DFT results

At the r²SCAN level, ZnTl2K2F6 [No. 12] shows a VB1–VB2 splitting of 0.22 eV. According to r²SCAN, PdSm2BaO5 [No. 127] has a VB1–VB2 splitting of 0.00 eV. At the r²SCAN+rVV10 level, YPm2Na3Se6 [No. 12] shows a VB1–VB2 splitting of 0.00 eV. According to r²SCAN+rVV10, CCl3F [Pbca] has a VB1–VB2 splitting of 0.00 eV. According to r²SCAN, Ba2H3At [No. 164] has a VB1–VB2 splitting of 1.57 eV. According to r²SCAN+rVV10, AgLa2RbS4 [No. 63] has a VB1–VB2 splitting of 0.00 eV. According to r²SCAN+rVV10, C12H44Cl12In2N6O4 [No. 2] has a VB1–VB2 splitting of 0.01 eV. According to r²SCAN, KBa2Ga2F11 [I4/mmm] has a VB1–VB2 splitting of 0.00 eV. According to r²SCAN+rVV10, Au3K3As2 [No. 166] has a VB1–VB2 splitting of 0.00 eV. According to r²SCAN+rVV10, C10H10N2NiS8 [No. 14] has a VB1–VB2 splitting of 0.24 eV. At the r²SCAN+rVV10 level, CsRbNaBi [P63mc] shows a VB1–VB2 splitting of 0.00 eV. At the r²SCAN+rVV10 level, HSO3F [No. 19] shows a VB1–VB2 splitting of 0.00 eV.